DFT results

1. TiV₂NbO₈ [Cmmm, #65], (100) plane strained biaxially by +2.4%, remaining dimensions unchanged: r²SCAN electronic DOS in a window of about ±0.4 eV centered on the Fermi energy 0.319 states/eV per atom, DOS spin polarization near E_F 99.75 %, largest local spin magnetic moment μ_spin 1.177 Bohr magnetons, mean in-plane stress σ_∥ (positive = tensile) 13.37 GPa
2. Ti₄FeS₈ [C2/m, #12]: r²SCAN electronic DOS in a window of about ±0.4 eV centered on the Fermi energy 0.461 states/eV per atom